DFT results

When gaseous Mn(CO)3 (name: tricarbonylmanganese) is calculated with CCSD(T)//ωB97X-D3(BJ) (remark: not checked against measurements; spin-contaminated), the vertical ionization potential is 6.89 eV and the vertical first electron affinity is 1.11 eV.
We ran r²SCAN-D4//ωB97X-D3(BJ) on gaseous MoS (name: molybdenum monosulfide) (remark: not checked against measurements) and found that its vertical ionization potential is 7.47 eV, its adiabatic ionization potential is 7.46 eV, its vertical first electron affinity is 1.49 eV, its AEA is 1.59 eV and its anion VDE is 1.63 eV.
We ran B2GP-PLYP-D3(BJ)//ωB97X-D3(BJ) on gaseous Rh(iPr-amd) (name: (N,N'-diisopropylacetamidinato)rhodium) (remark: not checked against measurements; a ground state's spin is unsure; spin-contaminated) and found that its vertical ionization potential is 6.36 eV.
When gaseous SnMe(OH) (name: hydroxo(methyl)tin) is calculated with CCSD(T)//ωB97X-D3(BJ) (remark: not checked against measurements), the vertical ionization potential is 8.56 eV, the adiabatic ionization potential is 8.31 eV, the vertical first electron affinity is 0.48 eV, the AEA is 0.62 eV and the anion VDE is 0.70 eV.
We ran B2GP-PLYP-D3(BJ)//ωB97X-D3(BJ) on gaseous S2Cl2 (name: disulfur dichloride) and found that its vertical ionization potential is 9.90 eV, its adiabatic ionization potential is 9.30 eV and its AEA is 2.12 eV.
We ran PBE0-D3(BJ)//ωB97X-D3(BJ) on gaseous Ge(OMe) (name: methoxogermanium) (remark: not checked against measurements) and found that its vertical ionization potential is 6.94 eV, its adiabatic ionization potential is 6.53 eV, its vertical first electron affinity is 0.58 eV, its AEA is 0.75 eV and its anion VDE is 0.88 eV.
When gaseous InH2(OMe) (name: dihydrido(methoxo)indium) is calculated with ωB97M-V//ωB97X-D3(BJ) (remark: not checked against measurements), the vertical ionization potential is 9.57 eV, the adiabatic ionization potential is 8.73 eV, the vertical first electron affinity is 0.04 eV, the AEA is 0.67 eV and the anion VDE is 1.51 eV.
We ran ωB97M-V//ωB97X-D3(BJ) on gaseous InMe2I (name: iododimethylindium) (remark: not checked against measurements) and found that its vertical ionization potential is 8.92 eV, its adiabatic ionization potential is 8.45 eV and its AEA is 0.98 eV.
We ran B2GP-PLYP-D3(BJ)//ωB97X-D3(BJ) on gaseous Si(CH2tBu)(OMe)3 (name: trimethoxy(neopentyl)silane) (remark: not checked against measurements) and found that its vertical ionization potential is 9.70 eV and its adiabatic ionization potential is 8.78 eV.
We ran r²SCAN-D4//ωB97X-D3(BJ) on gaseous SnCl2(NH2) (name: amidodichlorotin) (remark: not checked against measurements) and found that its vertical ionization potential is 8.80 eV, its adiabatic ionization potential is 8.16 eV, its vertical first electron affinity is 2.41 eV, its AEA is 3.24 eV and its anion VDE is 3.87 eV.
When gaseous GaH(OiPr) (name: hydrido(isopropoxo)gallium) is calculated with CCSD(T)//ωB97X-D3(BJ) (remark: not checked against measurements), the vertical ionization potential is 7.76 eV, the adiabatic ionization potential is 6.79 eV, the vertical first electron affinity is 1.03 eV, the AEA is 1.62 eV and the anion VDE is 2.02 eV.
When gaseous Mo(OAc)2 (name: bis(acetato)molybdenum) is calculated with B2GP-PLYP-D3(BJ)//ωB97X-D3(BJ) (remark: not checked against measurements), the vertical ionization potential is 8.07 eV and the adiabatic ionization potential is 7.29 eV.